compound, space group, case, functional, substitutional energy [eV]
ordered Mg₀.₂Zn₀.₈Rh, P4/mmm, "point defect Ga_Zn (site 2 of 2), 1 out of 16", PBEsol, -1.12